Calculated properties

With r²SCAN, we obtain for zinc-blende ZnSe in F-43m, no. 216 (uniaxially strained by -0.8% along [001]) a computed band gap of 1.94 eV. In the lab, ZnSe (F-43m) shows a band gap of 2.7 eV (p-type).